Calculated properties

Crystal, Symmetry, Case, Method, Result, experiment
BAs, P63/mmc, "sheet, 1 layer", HSE, calculated minimum direct energy gap 1.183 eV, "bulk BAs (F-43m): smallest direct gap = 4.12 eV (298 K, ellipsometry)"
In2 O3, Pbcn, "(100) slab, slab thickness = 11.9 Å", GGA-PBEsol, electron affinity χ 4.9 eV, In2 O3 (Ia-3): electron affinity = 4.45 eV
Al1 Co1 Ni1 Ru1, F-43m, -, PET-OMat-S (machine-learned potential), E_f -0.2 eV per atom, -
rock-salt BN, -, -, GGA-PBE, ω_max(Γ) of the simulation cell 850.1 cm^-1, -